Simulation summary

formula & symmetry & case & functional & remark & surface energy [J/m²] \\
\hline
Al3Ag & P4/nmm & (1 1 0) slab, 10.2 Å film & EAM (force field) & - & 0.97 \\
Au3RhHf2 & P4mm & (1 1 0) slab, 9.8 Å film & PET-OMat-S (machine-learned potential) & - & 1.33 \\
Ni2Co2Fe & R3m & (11-20) slab, 7.4 Å film & r²SCAN & - & 2.40 \\
NiCoScGe2 & I-4m2 & (1 0 0) slab, 7.6 Å film & GGA-PBEsol & - & 1.76 \\
Mo3W4 & C2/m & (0 0 1) slab, 10.4 Å film & GGA-PBEsol & - & 4.08 \\
AlInBP3 & Pmn2_1 & (1 0 0) slab, 11.1 Å film & r2SCAN+SOC & doubtful: it includes the strain energy of another functional's geometry & 0.63 \\
Ti4GaC2Se & P-6m2 & (11-20) surface, 4.7 Å film & r²SCAN & - & 2.18 \\
Fe3Si & P63/mmc & (0001) surface, 8.1 Å film & GGA-PBEsol & - & 2.22 \\
SnNbTi2 & Cmcm & (0 0 1) slab, 9.4 Å film & r²SCAN & - & 1.84 \\
RbCsHOCl & Cm & (0 1 0) slab, 8.6 Å film & r²SCAN & - & 0.25 \\
Zr3Fe & Cmcm & (100) surface, 6.5 Å film & r²SCAN & doubtful: the cells may be in different spin or electronic states, so their differences needn't come from the stated change & 1.85 \\
CrSbS3 & Pnma & (0 0 1) slab, 12.5 Å film & HSE06 & - & 0.10 \\
HfZr2Ru3 & P-3m1 & (10-10) surface, 11.8 Å film & WC & doubtful: it includes the strain energy of another functional's geometry & 2.70 \\
BaLa2Zn3 & P4/mmm & (110) surface, 10.7 Å film & r²SCAN & - & 0.65 \\
Zn3CdMgTe5 & Imm2 & (1 0 0) slab, 4.4 Å film & GGA-PBEsol & - & 0.27 \\
Sc2Ge & P4/nmm & (0 0 1) slab, 7.4 Å film & LDA & doubtful: it includes the strain energy of another functional's geometry & 1.08 \\
In4Eu & C2/m & (1 0 0) slab, 11.1 Å film & MACE-MPA-0 (machine-learned potential) & - & 0.48 \\
Cu3AsTe4 & Pmn21 & (110) surface, 10.9 Å film & HISS & doubtful: it includes the strain energy of another functional's geometry & 0.41 \\
Rh3Ta2 & Fdd2 & (0 1 0) slab, 9.8 Å film & LDA & doubtful: it includes the strain energy of another functional's geometry & 3.34 \\
BaZrP2 & R-3m & (11-20) surface, 3.9 Å film & r²SCAN & - & 0.61 \\
AlNi7 & I4/mmm & (1 0 0) slab, 7.0 Å film & HSE06 & doubtful: it includes the strain energy of another functional's geometry & 1.95 \\
Cu3Ag2 & P4/mmm & (1 0 0) slab, 4.2 Å film & HSE06 & doubtful: it includes the strain energy of another functional's geometry & 1.14 \\
BiFeSc4 & C2/c & (0 1 0) slab, 12.4 Å film & SevenNet-l3i5 (machine-learned potential) & - & 0.50 \\
B19 PtV & - & (0 0 1) slab, 14.2 Å film & GGA-PBEsol & - & 2.32 \\
Ni2LaMgP2 & P-3m1 & (11-20) slab, 4.0 Å film & r2SCAN+rVV10 & - & 1.31 \\
B20 CrGe & - & (0 0 1) slab, 4.7 Å film & GGA-PBEsol & - & 1.42 \\
GaB2As2Sb & Imm2 & (1 0 0) slab, 5.3 Å film & LDA & doubtful: it includes the strain energy of another functional's geometry & 1.00 \\
TiTa2Nb2 & C2/m & (100) surface, 6.7 Å film & PET-OMat-S (machine-learned potential) & - & 2.51 \\
L12 ZnCu3 & - & (1 1 1) slab, 6.3 Å film & MACE-MPA-0 (machine-learned potential) & - & 1.07 \\
LiCsCl2 & P4/nmm & (1 0 0) slab, 12.1 Å film & PBEsol+D3 & doubtful: it includes the strain energy of another functional's geometry & 0.36 \\
Al2Au2U & Cmme & (1 1 0) slab, 4.3 Å film & MACE-MPA-0 (machine-learned potential) & not the ground state & 1.08 \\
Ni6PdPt2 & P4_2/mnm & (1 0 0) slab, 3.8 Å film & EAM (force field) & - & 2.55 \\